Computed values

monoclinic CdScO(AsO4) [No. 15] / r2SCAN meta-GGA / calculated band gap: 2.73 eV
triclinic Ca2MgAl2Si3O12 [No. 1] / HSE06 hybrid DFT / calculated band gap: 6.90 eV
tetragonal Rb4GaCl5 [No. 79] / HSE06 hybrid DFT / calculated band gap: 4.80 eV
tetragonal AgPbOBr [No. 129] / GW (G₀W₀@r2SCAN) / calculated band gap: 1.52 eV
Ag3Sc3HfS8 [C2/m] / HSE06 hybrid DFT / calculated band gap: 2.04 eV
trigonal YTiSbO6 [No. 163] / HSE06 hybrid DFT / calculated band gap: 4.75 eV
monoclinic TiOS [No. 11] / HSE06 hybrid DFT / calculated band gap: 1.54 eV
trigonal GaGeSb [No. 164] / r2SCAN+rVV10 / calculated band gap: 0.00 eV
SrPb(CN2)Cl2 [Cm] / HSE06 hybrid DFT / calculated band gap: 4.02 eV
BaMoTeO5F2 [P21/c] / HSE06 hybrid DFT / calculated band gap: 3.90 eV
tetragonal Nd2Cu2O2SeS [No. 99] / HSE06 hybrid DFT (remark: 4f levels left out) / calculated band gap: 2.67 eV
triclinic C19H13ClN2 [No. 2] / HSE06 hybrid DFT / calculated band gap: 3.37 eV